First-principles data

With GGA-PBE, we obtain for quartz-type GeO$_{2}$ (remark: doubtful) a mean distance to the closest neighbouring atom of 1.766 Å.